| crystal | space group | case | functional | remark | result |
|---|---|---|---|---|---|
| Pb4SSe2Te | C2/m | - | PET-MAD-S 1.6 (machine-learned potential) | - | atomic volume 30 Å³ per atom |
| (100) PtTe5 surface | No. 10 | slab thickness = 5.1 Å | HISS | - | theoretical electronic band gap 0.0 eV |
| Lu3In5 | No. 65 | - | HSE06 hybrid DFT | - | atomic volume 25 Å³ per atom |
| BaCrP2O7 | No. 2 | neutral Ba self-interstitial (Ba(i)), supercell size: 44 atoms | HSE06 hybrid DFT | - | maximum host-atom displacement 1.822 angstrom |
| CaFAt | P4/nmm | sheet, 1 layer | vdW-DF2 | - | CBM depth below vacuum 2.9 eV |
| Sc3As2Te | No. 194 | Cl-for-Te substitution (Cl(Te)), 1 out of 8 | r2SCAN meta-GGA | - | density of states within about 0.4 eV of the Fermi energy 0.320 states/eV per atom |
| MgZn2HgSSe3 | No. 6 | - | DFT (PBEsol) | - | CBM effective mass 0.08 mₑ |
| Ta4FeCo | No. 97 | - | r2SCAN meta-GGA | - | density of states within about 0.4 eV of the Fermi energy 0.975 states/eV per atom |
| Ir12Sn3Ge | No. 111 | - | PET-OMat-S (machine-learned potential) | - | Debye temperature from elastic constants 269.1 K |
| Ca3Cu3Zn8 | No. 12 | neutral vacancy on the Cu sublattice (V(Cu)) (4-fold site), supercell size: 28 atoms | HSE12s | - | density of states within about 0.4 eV of the Fermi energy 0.340 states/eV per atom |
| Bi4P4Te3S | No. 6 | - | HSE06 hybrid DFT | - | density of states within about 0.4 eV of the Fermi energy 0.078 states/eV per atom |
| Ta3WMn2 | No. 123 | - | DFT (PBEsol) | without LO-TO splitting | highest-frequency Γ mode without LO–TO splitting 291 cm-1 |
| dicalcium manganate | No. 55 | - | MACE-MPA-0 (machine-learned potential) | - | atomic volume 12 Å³ per atom |
| (10-10) YPd2Sb surface | No. 194 | slab thickness = 11.7 Å | HSE03 | - | density of states within about 0.2 eV of the Fermi energy 0.531 states/eV per atom |
| Ca2Pd3AgAs4 | No. 115 | neutral Ag self-interstitial (Ag(i)), 40-atom supercell, referenced to the pure elements | HSE06 hybrid DFT | doubtful: it includes the strain energy of another functional's geometry | ΔEf 1.6 eV |
| RbAuC2 | No. 123 | Ba-for-Rb substitution (Ba(Rb)), 1 out of 8 | HSE06 hybrid DFT | - | ΔE_sub -0.6 eV |
| (010) La3Zn2Sn2 surface | No. 71 | slab thickness = 9.0 Å | r2SCAN+SOC | - | density of states within about 0.2 eV of the Fermi energy 0.913 states/eV per atom |
| In3Al2AsSb4 | No. 119 | - | r2SCAN+D3(BJ)-ATM | - | ΔEf -0.2 eV/atom |
| TaMo5Pt10 | No. 71 | - | PET-OMAD-S (machine-learned potential) | - | S-wave velocity of the polycrystalline material 2.573 km/s; Debye temperature from elastic constants 346.8 K |
| LaAuSi | P-6m2 | (11-20) surface, 4.3 Å film | DFT (PBEsol) | - | surface energy γ 1.4 J m-2 |
| (101) Ca2Rh surface | No. 140 | slab thickness = 6.9 Å | HSE06 hybrid DFT | - | theoretical electronic band gap 0.0 eV |
| (110) HgSb2 surface | No. 141 | slab thickness = 4.1 Å | HSE12s | - | CBM depth below vacuum 3.5 eV |
| Ti4N3 | No. 65 | W-for-Ti substitution (W(Ti)) (5-fold site), 1 out of 16 | r2SCAN+SOC | - | density of states within about 0.4 eV of the Fermi energy 0.483 states/eV per atom |
| Sr2MgS3 | No. 164 | - | TASK | - | theoretical minimum direct band gap 4.629 eV |